When monoclinic Ba3Zn2Ga3 (C2/m) is calculated with r2SCAN, the bulk modulus is 32 GPa.
When cubic TiMnCoGa (F-43m) is calculated with r2SCAN, the bulk modulus is 131 GPa.
We ran r2SCAN on orthorhombic Y7Ru2Te2 (Imm2) and found that its bulk modulus is 65 GPa.
When orthorhombic Y2AuN (Cmcm) is calculated with r2SCAN, the bulk modulus is 111 GPa.